crystal & case & method & remark & log10 of the lowest-barrier hop rate per second, two H on metals → H$_2$, charge 0, 100 °C & log10 of the lowest-barrier hop rate per second, two H on metals → H$_2$, charge 0, 250 °C & log10 of the lowest-barrier hop rate per second, two H on metals → H$_2$, charge 0, 400 °C \\
\hline
O vacancy binding two H atoms in amorphous In-Ga-Zn-O (In:Ga:Zn = 2:1:2) & averaged over sites & HISS + transition-state theory with r²SCAN prefactors & a learned potential made the glass; not checked against measurements; a larger cell would probably lower r2SCAN's barrier at some sites & -10.3 & -3.5 & 0.3 \\